DFT results

[LDA (SIESTA, on a learned potential's structure, single-ζ)] Σ27(115) CSL boundary in iridium with interstice 1 occupied by S and interstice 3 by H: GB resistance-area product (RA) = 0.6603 fΩ m²
[r²SCAN (VASP, relaxed)] In for Si in plane 3 (site 4, with 4 Si as neighbours) at a contact of amorphous Ti0.50Si0.50 on Si, sample 14: segregation energy relative to the bulk = -1.15 eV, n-SBH change = 0.183 eV, volume increase due to the dopant = 3.23 Å^3
[BEEF-vdW (Quantum ESPRESSO)] O-covered Rh(111) under a strain of +2%: oxygen adsorption energy (θ = 1/4 ML) = -1.75 eV, ν⊥(O) at 1/4 ML = 428 cm-1
[r²SCAN (VASP, relaxed, k points: 4, spin orbit: False)] In for Si in plane 4 (site 4, with 4 Si as neighbours) at a contact of amorphous Pt0.50Si0.50 on Si, sample 3: segregation energy relative to the bulk = -0.306 eV, n-SBH change = -0.153 eV, volume increase due to the dopant = 9.66 Å^3
[PET-MAD (a learned potential, unrelaxed)] P_Ge at the a-Ti0.50(Si,Ge)0.50/Si0.5Ge0.5 contact (plane 2, site 1, 2 Ge + 2 Si neighbours, sample 2): segregation energy relative to the bulk = -0.0303 eV
[LDA (SIESTA, unrelaxed, minimal basis)] Ru (10-12) grain boundary with O at interstitial site 1: GB resistance-area product (RA) = 0.5492 fΩ m²
[r²SCAN (VASP, unrelaxed)] a-Ti0.50Si0.50/Si contact sample #1 with Si-site P in the film (site #5, neighbors 5 × Ti, 3 × Si): segregation energy relative to the bulk = -0.741 eV, n-SBH change = 0.00668 eV
[CCSD(T) (PySCF, basis: jun-cc-pV(T+d)Z)] insertion AlBr + H3Si–GeH3 → H3Si–AlBr–GeH3: activation barrier for insertion = 116.89 kJ mol⁻¹, singlet–triplet separation of the inserting reagent = 274.22 kJ mol⁻¹
[r²SCAN (VASP, relaxed)] substitutional Sb on Si site 2 (2 Ge and 2 Si neighbors) in layer 1 of the a-Ti0.50(Si,Ge)0.50/Si0.5Ge0.5 interface (sample 11): segregation energy relative to the bulk = -1.04 eV, n-SBH change = -0.485 eV, volume increase due to the dopant = 10.2 Å^3
[a tunnelling model on r²SCAN (VASP, relaxed, force limit: 0.01)] Sn_Si at the a-Mo0.33Si0.67/Si contact (plane 4, site 1, 4 Si neighbours, sample 3): log₁₀[ρc/(Ω cm²)] = -8.93
[PET-MAD (a learned potential)] C migrating along the Si⁰–Si³⁺–O path at the Si(111)/SiO2 interface (model A, entry 55, Si–Si distance 2.34 Å, Si–O–Si angle 143°) under -6.0% strain: E_final − E_initial for the jump = 2.92 eV, energy barrier for the hop = 3.75 eV
[PET-MAD (a learned potential)] Si(III)–NH–Ge migration path of Ge at the Si(110)–SiO2 boundary (structure C, bridging O replaced by NH and Si(IV) by Ge, across site 3, Si–O–Si = 130°, +1.0% strain): formation energy referenced to the atom in crystalline Si = 4.10 eV, E_final − E_initial for the jump = -1.31 eV